formula  symmetry  case  method  remark  formation energy [eV]
PbGe7  Pmm2  Li_{i}×, 32-atom simulation cell, Pb-rich chemical potentials  DFT-PBE  doubtful: it includes the strain energy of another functional's geometry  0.11
niobium monophosphide  I41md  Nb_{P}×, +1% biaxial (001) strain, 36-atom supercell, P-rich conditions  DFT-r2SCAN  -  7.02
Al2AsBi  P3m1  neutral As-on-Al antisite (next to 1 As and 3 Bi), 36-atom cell, from the pure elements  DFT-r2SCAN  doubtful: it includes the strain energy of another functional's geometry  1.36
Ta3TiSi8  C222  H_{i}×, 24-atom cell, chemical potentials of the pure elements  LAK  doubtful: it includes the strain energy of another functional's geometry  1.18
As2Sb2SeTe5  Cm  V_{Te}× (site 3 of 5), 30-atom cell, chemical potentials of the pure elements  DFT-PBE  -  1.24
zinc(II) oxide  I4/mmm  V_{O}×, -0.8% biaxial (001) strain, 32-atom supercell, Zn-rich conditions  DFT-r2SCAN  doubtful: it includes the strain energy of another functional's geometry  1.59
W2Mo2S7Se  Cm  neutral W vacancy (next to 4 S and 2 Se), 24-atom cell, from the pure elements  rev-vdW-DF2  doubtful: it includes the strain energy of another functional's geometry  5.41
Ta2NbN3  P-6  neutral Nb vacancy, 36-atom cell, from the pure elements  DFT-r2SCAN  doubtful: it includes the strain energy of another functional's geometry  4.19
WSiC2  P3m1  W_{Si}× (site 1 of 2), 32-atom cell, chemical potentials of the pure elements  PW91  doubtful: it includes the strain energy of another functional's geometry  2.37
ZnCd2Hg3S3Te3  Cm  Ar_{i}×, 36-atom cell, chemical potentials of the pure elements  DFT-PBEsol  -  1.73
Ge2Si  P-1  neutral Si vacancy (next to 4 Ge), 24-atom cell, Ge-rich  PET-MAD-S 1.6 (machine-learned potential)  -  2.67
CuBiOTe  P4/nmm  V_{O}×, 32-atom cell, chemical potentials of the pure elements  SevenNet-0 (machine-learned potential)  -  3.07